Computed values

clean TiN(100) surface, MoO2Cl2 adsorbed on a full inhibitor layer of 1,3-diisopropylimidazol-2-ylidene (bound by IiPr → C9H15N2* + ½ H2; 1.7 per nm²), 1.78 nm² supercell | r2SCAN+rVV10 (remark: not checked against measurements; its electronic state is in doubt) | adsorption energy of the intact molecule, negative when bound -4.01 eV
β-Si₃N₄(0001) with 6.0 OH/nm² and 6.0 NH/nm², bis(ethylbenzene)molybdenum adsorbed, 1.50 nm² supercell | ωB97M-V//r2SCAN+rVV10 (remark: not checked against measurements; the slab has a lower form) | adsorption energy of the intact molecule, negative when bound -1.03 eV
Cu₂O(100) slab with 5.6 bridge-bonded OH per nm² (native Cu oxide model), MoCl5 adsorbed on a full inhibitor layer of acetylacetone (enol) (bound by Hacac + OH* → C5H7O2* + H2O; 2.8 per nm²), 1.43 nm² supercell | HSE06-D3(BJ)//r2SCAN+rVV10 (remark: not checked against measurements; its electronic state is in doubt; the adsorbed precursor is ionized, so this holds only at about one per cell) | adsorption energy of the intact molecule, negative when bound -1.60 eV
clean TiSi₂(001) with the C54 structure, methoxo(methyl)bis(methylcyclopentadienyl)hafnium adsorbed, 1.57 nm² supercell | optB88-vdW//r2SCAN+rVV10 (remark: not checked against measurements; a lower, reacted state exists; the slab has a lower form) | adsorption energy of the intact molecule, negative when bound -1.81 eV
clean ruthenium (0001) surface, triisobutylaluminium adsorbed on a full inhibitor layer of aniline (bound by aniline → C6H6N* + ½ H2; 1.9 per nm²), 1.57 nm² supercell | r2SCAN+rVV10 (remark: not checked against measurements) | adsorption energy of the intact molecule, negative when bound -1.98 eV
4H-SiC(0001) slab with every top-layer silicon atom terminated by one hydrogen atom, (1-ethyl-1,4-cyclohexadiene)(ethylbenzene)ruthenium adsorbed, 0.98 nm² supercell | optB88-vdW//r2SCAN+rVV10 (remark: not checked against measurements; crowded by its periodic images; on the hexagonally stacked one of this polytype's two terraces) | adsorption energy of the intact molecule, negative when bound -1.01 eV
non-crystalline HfO₂ with 6.7 surface OH groups per square nanometer, tetrakis(dimethylamido)hafnium adsorbed on a full inhibitor layer of imidazole (bound by imidazole + OH* → C3H3N2* + H2O; 3.3 per nm²), 1.19 nm² supercell | r2SCAN+rVV10 (remark: not checked against measurements; one patch of a glass that a learned potential made) | adsorption energy of the intact molecule, negative when bound -1.43 eV
clean distorted cubic-phase TaN(100), tetrakis(ethylmethylamido)hafnium adsorbed, 1.54 nm² supercell | optB88-vdW//r2SCAN+rVV10 (remark: not checked against measurements; a structure isn't fully relaxed; its electronic state is in doubt; the ideal slab's distortion is peculiar to this cell) | adsorption energy of the intact molecule, negative when bound -3.44 eV
non-crystalline SiO₂ with 4.1 surface OH groups per square nanometer, H2 adsorbed on a full inhibitor layer of butyltrihydroxysilane (bound by Si(nBu)(OH)3 + H* → SiC4H11O2* + H2O; 2.8 per nm²), 1.45 nm² supercell | rev-vdW-DF2//r2SCAN+rVV10 (remark: r2SCAN+rVV10 missed its lab check on layers' densities and losses; one patch of a glass that a learned potential made; the slab has a lower form) | adsorption energy of the intact molecule, negative when bound -0.09 eV
amorphous WO3 with 4.1 OH per nm² (a model of tungsten's native oxide), carrying the product of O-H* + Ru(dmbd)(CO)3 → O-Ru(CO)3(dmbd·H)*, H2 adsorbed, 1.46 nm² cell | optB88-vdW//r2SCAN+rVV10 (remark: not checked against measurements; one patch of a glass that a learned potential made) | adsorption energy of the intact molecule, negative when bound -0.16 eV
a-Al₂O₃ surface covered with fluorine at 7.2 atoms/nm², bis(ethylcyclopentadienyl)ruthenium adsorbed, 1.11 nm² supercell | optB88-vdW//r2SCAN+rVV10 (remark: not checked against measurements; one patch of a glass that a learned potential made; the slab has a lower form) | adsorption energy of the intact molecule, negative when bound -1.41 eV
clean tantalum (110) surface, bis(ethylcyclopentadienyl)ruthenium adsorbed on a full inhibitor layer of aniline (bound by aniline → C6H6N* + ½ H2; 2.4 per nm²), less one molecule per cell,, 1.23 nm² supercell | r2SCAN+rVV10 (remark: not checked against measurements) | adsorption energy of the intact molecule, negative when bound -2.54 eV